r2SCAN meta-GGA predicts that interstitial H paired with substitutional Sn in Ge (at the measured lattice, charge -1, C3v symmetry, local vibrational mode: the highest of 2, mainly a stretch of Ge-H) (remark: the cell may be too small; the neighbours' giving way would lower it by roughly 3%) has a single-mode anharmonic fundamental ν_01 of 1330 cm-1, a first overtone ν_02 (anharmonic) of 2576 cm-1, an anharmonic fundamental frequency with H replaced by D of 963 cm-1, a frequency ratio r = ω_H/ω_D including anharmonicity of 1.382 and a percentage change in wavenumber from harmonic to anharmonic of -6.6 %.
r2SCAN meta-GGA gives interstitial H paired with N on the S site in 2H-WS2 (2H polytype, at the measured lattice, charge 0, C3v symmetry, local vibrational mode: the highest of 4, mainly a stretch of N-H) a single-mode anharmonic fundamental ν_01 of 3312 cm-1, a first overtone ν_02 (anharmonic) of 6468 cm-1, an anharmonic fundamental frequency with H replaced by D of 2455 cm-1, a frequency ratio r = ω_H/ω_D including anharmonicity of 1.349 and a percentage change in wavenumber from harmonic to anharmonic of -4.4 %.
r2SCAN meta-GGA predicts that interstitial H paired with interstitial H in zinc-blende BN (charge 0, C3v symmetry, local vibrational mode: the 2nd highest of 3, mainly a stretch of B-H) has a single-mode anharmonic fundamental ν_01 of 3195 cm-1, a first overtone ν_02 (anharmonic) of 6311 cm-1, an anharmonic fundamental frequency with H replaced by D of 2355 cm-1, a frequency ratio r = ω_H/ω_D including anharmonicity of 1.357 and a percentage change in wavenumber from harmonic to anharmonic of -2.3 %.
r2SCAN meta-GGA gives interstitial H paired with O on the Se site in 2H-WSe2 (2H polytype, at the measured lattice, charge 0, C3v symmetry, local vibrational mode: the highest of 4, mainly a stretch of O-H) (remark: a nearby empty level may soften the modes too much; the harmonic and anharmonic values are both rough) a single-mode anharmonic fundamental ν_01 of 2898 cm-1, a first overtone ν_02 (anharmonic) of 5230 cm-1, an anharmonic fundamental frequency with H replaced by D of 2205 cm-1, a frequency ratio r = ω_H/ω_D including anharmonicity of 1.314 and a percentage change in wavenumber from harmonic to anharmonic of -12.6 %.